Relaxed structures from a DFT study of CF4 adsorbed on bare bixbyite Y2O3(111)

They can include metastable forms and reference structures, such as a clean host or a free molecule. Learned potentials proposed many of the starting structures, and made any amorphous part.

A slab (CF4O72Y48), relaxed in r2SCAN+rVV10 with the first 40 atoms held:
125
Lattice="14.9658 0 0 -7.4829 12.9608 0 0 0 25" pbc="T T F"
O -0.028 6.558 5
O -1.793 9.699 5
O 1.81 9.658 5.001
O 3.585 6.307 5.317
O -3.818 6.697 5.316
O 0.222 12.912 5.317
O 9.199 3.11 5.449
O 7.665 6.412 5.45
O 10.955 0.029 5.457
O 5.573 3.434 5.451
O 2.027 3.454 5.459
O 9.457 9.473 5.458
Y 7.277 2.026 5.811
Y 9.565 5.29 5.811
Y 5.596 5.64 5.811
Y -0.003 8.639 5.75
Y -1.866 5.791 5.893
Y 3.393 8.45 5.894
Y -1.538 11.675 5.894
Y 11.103 2.109 6.04
Y 3.754 2.286 6.041
Y 1.62 5.535 6.039
Y 7.582 8.562 6.041
Y -3.504 8.785 6.039
Y 1.873 11.597 6.039
Y 0.318 2.337 6.259
Y -5.621 11.512 6.259
Y 5.294 12.068 6.259
O 1.976 0.774 6.368
O 13.301 1.325 6.368
O 7.161 10.857 6.368
O 5.379 0.816 6.641
O 11.563 4.25 6.64
O 5.496 7.889 6.642
O -0.355 4.382 6.806
O 3.86 10.463 6.805
O -3.515 11.072 6.805
O -1.696 7.598 7.076
O 1.743 7.694 7.076
O -0.058 10.624 7.076
O 7.553 2.281 7.979
O 5.679 5.273 7.978
O 9.207 5.401 7.979
O 10.995 1.898 8.213
O 3.625 2.485 8.215
O 7.819 8.574 8.214
O 0.29 2.111 8.439
O 2.006 5.128 8.359
O -4.048 8.653 8.358
O -5.803 11.648 8.439
O 2.032 12.136 8.357
O 5.504 12.157 8.438
Y 2.135 0.874 8.835
Y 5.576 1.34 8.809
Y 13.134 1.412 8.833
Y 11.012 4.161 8.809
Y 5.849 7.456 8.81
Y 7.17 10.668 8.834
Y -0.004 4.321 9.018
Y 7.479 4.319 9.016
Y -3.744 10.798 9.017
Y 3.738 10.8 9.016
Y 9.109 1.181 9.225
Y 3.947 4.479 9.226
Y 1.825 7.226 9.204
Y 9.382 7.298 9.225
Y -2.139 7.76 9.201
Y 0.306 10.93 9.2
O -0.297 6.524 9.599
O 1.973 9.445 9.592
O -1.686 9.947 9.597
O -2.013 3.509 9.677
O 5.444 9.464 9.678
O -3.44 12.943 9.677
O 7.14 0.064 9.821
O 11.334 6.152 9.821
O 3.965 6.739 9.82
O 5.753 3.237 10.056
O 9.281 3.364 10.057
O 7.406 6.355 10.057
O 13.216 0.943 10.959
O 1.688 1.03 10.959
O 7.533 10.973 10.96
O 0.349 4.255 11.232
O -3.975 10.525 11.23
O 3.619 11.135 11.229
O 9.461 0.748 11.394
O 3.395 4.388 11.396
O 9.58 7.82 11.394
O 1.658 7.319 11.653
O -1.981 7.862 11.675
O 0.315 10.741 11.669
Y -0.321 6.298 11.784
Y 2.182 9.53 11.772
Y -1.868 10.084 11.776
Y 7.376 0.076 11.993
Y -1.627 3.102 11.993
Y 11.206 6.351 11.994
Y 3.856 6.53 12.001
Y 5.602 10.001 11.996
Y -3.986 12.811 11.994
Y 11.565 0.187 12.139
Y 1.861 2.845 12.137
Y 9.013 9.921 12.14
Y 9.363 2.997 12.223
Y 5.393 3.348 12.222
Y 7.682 6.609 12.224
Y 7.48 12.959 12.284
O 7.293 2.225 12.589
O -2.036 5.18 12.578
O 9.386 5.204 12.589
O 5.76 5.526 12.592
O 4.002 8.611 12.583
O -1.981 12.122 12.58
O 3.813 1.937 12.715
O 11.374 2.329 12.72
O 7.253 8.684 12.72
O 0.019 2.078 13.035
O -5.697 11.895 13.038
O 5.665 11.94 13.036
F 0.631 5.72 14.409
F 2.749 6.173 14.53
F 2.078 4.117 14.595
C 1.786 5.357 14.965
F 1.697 5.432 16.264

A slab (CF4O72Y48), relaxed in r2SCAN+rVV10 with the first 40 atoms held:
125
Lattice="14.9658 0 0 -7.4829 12.9608 0 0 0 25" pbc="T T F"
O -0.028 6.558 5
O -1.793 9.699 5
O 1.81 9.658 5.001
O 3.585 6.307 5.317
O -3.818 6.697 5.316
O 0.222 12.912 5.317
O 9.199 3.11 5.449
O 7.665 6.412 5.45
O 10.955 0.029 5.457
O 5.573 3.434 5.451
O 2.027 3.454 5.459
O 9.457 9.473 5.458
Y 7.277 2.026 5.811
Y 9.565 5.29 5.811
Y 5.596 5.64 5.811
Y -0.003 8.639 5.75
Y -1.866 5.791 5.893
Y 3.393 8.45 5.894
Y -1.538 11.675 5.894
Y 11.103 2.109 6.04
Y 3.754 2.286 6.041
Y 1.62 5.535 6.039
Y 7.582 8.562 6.041
Y -3.504 8.785 6.039
Y 1.873 11.597 6.039
Y 0.318 2.337 6.259
Y -5.621 11.512 6.259
Y 5.294 12.068 6.259
O 1.976 0.774 6.368
O 13.301 1.325 6.368
O 7.161 10.857 6.368
O 5.379 0.816 6.641
O 11.563 4.25 6.64
O 5.496 7.889 6.642
O -0.355 4.382 6.806
O 3.86 10.463 6.805
O -3.515 11.072 6.805
O -1.696 7.598 7.076
O 1.743 7.694 7.076
O -0.058 10.624 7.076
O 7.554 2.28 7.978
O 5.682 5.273 7.977
O 9.208 5.401 7.978
O 10.995 1.897 8.213
O 3.626 2.483 8.214
O 7.819 8.574 8.214
O 0.29 2.11 8.439
O 2.005 5.127 8.357
O -4.048 8.654 8.358
O -5.803 11.649 8.439
O 2.033 12.134 8.358
O 5.504 12.156 8.439
Y 2.135 0.875 8.835
Y 5.577 1.338 8.809
Y 13.135 1.412 8.834
Y 11.012 4.16 8.809
Y 5.849 7.455 8.809
Y 7.17 10.668 8.835
Y -0.004 4.321 9.018
Y 7.48 4.318 9.016
Y -3.744 10.798 9.018
Y 3.738 10.798 9.017
Y 9.109 1.18 9.225
Y 3.948 4.477 9.222
Y 1.825 7.224 9.203
Y 9.382 7.299 9.224
Y -2.14 7.76 9.201
Y 0.307 10.928 9.2
O -0.298 6.525 9.596
O 1.973 9.443 9.595
O -1.686 9.947 9.598
O -2.013 3.508 9.677
O 5.444 9.463 9.679
O -3.44 12.944 9.678
O 7.141 0.062 9.821
O 11.334 6.153 9.82
O 3.964 6.738 9.817
O 5.755 3.235 10.055
O 9.282 3.363 10.056
O 7.406 6.355 10.056
O 13.219 0.943 10.961
O 1.689 1.038 10.961
O 7.533 10.974 10.961
O 0.347 4.255 11.231
O -3.975 10.527 11.231
O 3.619 11.132 11.231
O 9.463 0.747 11.394
O 3.4 4.382 11.386
O 9.579 7.821 11.393
O 1.658 7.316 11.659
O -1.983 7.863 11.675
O 0.316 10.739 11.671
Y -0.325 6.298 11.783
Y 2.182 9.527 11.774
Y -1.868 10.085 11.777
Y 7.378 0.074 11.994
Y -1.627 3.101 11.995
Y 11.204 6.351 11.993
Y 3.856 6.523 11.996
Y 5.601 9.999 11.997
Y -3.985 12.813 11.997
Y 11.566 0.186 12.139
Y 1.861 2.848 12.138
Y 9.014 9.922 12.14
Y 9.364 2.997 12.223
Y 5.394 3.347 12.221
Y 7.681 6.609 12.223
Y 14.963 -0.001 12.288
O 7.294 2.224 12.587
O -2.04 5.179 12.574
O 9.384 5.203 12.588
O 5.761 5.524 12.588
O 4.003 8.605 12.585
O -1.98 12.124 12.58
O 3.811 1.94 12.722
O 11.375 2.328 12.72
O 7.254 8.685 12.721
O 0.024 2.081 13.04
O -5.696 11.897 13.037
O 5.665 11.939 13.037
F 2.66 5.876 14.375
F 0.497 6.056 14.397
F 1.727 7.756 14.933
C 1.623 6.449 15.005
F 1.605 6.052 16.25

A slab (CF4O72Y48), relaxed in r2SCAN+rVV10 with the first 40 atoms held:
125
Lattice="14.9658 0 0 -7.4829 12.9608 0 0 0 25" pbc="T T F"
O -0.028 6.558 5
O -1.793 9.699 5
O 1.81 9.658 5.001
O 3.585 6.307 5.317
O -3.818 6.697 5.316
O 0.222 12.912 5.317
O 9.199 3.11 5.449
O 7.665 6.412 5.45
O 10.955 0.029 5.457
O 5.573 3.434 5.451
O 2.027 3.454 5.459
O 9.457 9.473 5.458
Y 7.277 2.026 5.811
Y 9.565 5.29 5.811
Y 5.596 5.64 5.811
Y -0.003 8.639 5.75
Y -1.866 5.791 5.893
Y 3.393 8.45 5.894
Y -1.538 11.675 5.894
Y 11.103 2.109 6.04
Y 3.754 2.286 6.041
Y 1.62 5.535 6.039
Y 7.582 8.562 6.041
Y -3.504 8.785 6.039
Y 1.873 11.597 6.039
Y 0.318 2.337 6.259
Y -5.621 11.512 6.259
Y 5.294 12.068 6.259
O 1.976 0.774 6.368
O 13.301 1.325 6.368
O 7.161 10.857 6.368
O 5.379 0.816 6.641
O 11.563 4.25 6.64
O 5.496 7.889 6.642
O -0.355 4.382 6.806
O 3.86 10.463 6.805
O -3.515 11.072 6.805
O -1.696 7.598 7.076
O 1.743 7.694 7.076
O -0.058 10.624 7.076
O 7.553 2.281 7.978
O 5.678 5.273 7.979
O 9.205 5.4 7.978
O 10.995 1.897 8.213
O 3.625 2.484 8.214
O 7.818 8.574 8.214
O 0.29 2.111 8.439
O 2.007 5.128 8.358
O -4.05 8.655 8.358
O -5.804 11.649 8.439
O 2.032 12.134 8.358
O 5.503 12.157 8.439
Y 2.135 0.875 8.834
Y 5.577 1.339 8.809
Y 13.134 1.412 8.833
Y 11.011 4.161 8.809
Y 5.85 7.456 8.809
Y 7.17 10.669 8.834
Y -0.003 4.32 9.018
Y 7.479 4.319 9.017
Y -3.743 10.798 9.018
Y 3.737 10.799 9.017
Y 9.109 1.181 9.224
Y 3.948 4.477 9.225
Y 1.825 7.225 9.201
Y 9.383 7.298 9.225
Y -2.142 7.762 9.204
Y 0.304 10.928 9.201
O -0.294 6.526 9.595
O 1.971 9.442 9.597
O -1.687 9.951 9.594
O -2.013 3.509 9.676
O 5.443 9.463 9.678
O -3.442 12.944 9.678
O 7.141 0.064 9.821
O 11.33 6.152 9.819
O 3.964 6.74 9.822
O 5.752 3.236 10.057
O 9.28 3.365 10.056
O 7.405 6.355 10.057
O 13.216 0.944 10.96
O 1.688 1.037 10.96
O 7.533 10.975 10.961
O 0.347 4.256 11.231
O -3.976 10.527 11.232
O 3.617 11.134 11.23
O 9.463 0.749 11.393
O 3.396 4.387 11.394
O 9.579 7.821 11.394
O -1.984 7.859 11.647
O 1.658 7.313 11.669
O 0.314 10.741 11.673
Y -0.326 6.303 11.777
Y 2.181 9.53 11.776
Y -1.869 10.087 11.781
Y 7.378 0.076 11.993
Y -1.627 3.103 11.993
Y 11.204 6.354 11.994
Y 3.855 6.529 11.994
Y 5.602 10.001 11.996
Y -3.987 12.813 11.995
Y 11.565 0.188 12.139
Y 1.858 2.846 12.139
Y 9.014 9.922 12.14
Y 9.363 2.998 12.223
Y 5.393 3.348 12.224
Y 7.681 6.61 12.224
Y 7.479 12.959 12.286
O 7.294 2.226 12.588
O -2.036 5.182 12.575
O 9.385 5.205 12.591
O 5.759 5.527 12.588
O 4.003 8.609 12.581
O -1.981 12.13 12.575
O 3.809 1.941 12.72
O 11.374 2.33 12.72
O 7.253 8.686 12.721
O 0.021 2.08 13.037
O -5.697 11.897 13.038
O 5.664 11.941 13.037
F -1.866 9.317 14.419
F -0.82 7.42 14.509
F -2.995 7.473 14.596
C -1.876 8.088 14.953
F -1.821 8.185 16.257
